Computed values

[GGA-PBEsol] Sc3As2Te [I4/mmm]: density of states within about 0.4 eV of the Fermi energy = 0.352 states/eV per atom
[vdW-DF-cx] Ta4N3 [Fmmm]: density of states within about 0.4 eV of the Fermi energy = 0.332 states/eV per atom
[GGA-PBEsol] ZnPt2RhO6 [Cmmm], Cu incorporated on the Pt sublattice, 1 of 6 replaced: density of states within about 0.4 eV of the Fermi energy = 0.374 states/eV per atom, degree of spin polarisation around E_F = -8.06 %
[BEEF-vdW] gamma-Ti3O5 [C2/c]: density of states within about 0.4 eV of the Fermi energy = 0.737 states/eV per atom